DFT results

[HSEsol] orthorhombic TiVO₄ (C222₁): maximum atom-resolved spin moment = 0.864 μ_B
[TASK] Ge3Si3N8 (P-6), Hf substituting for Ge, 1 in 6: 50th-percentile optical transition energy = 10.61 eV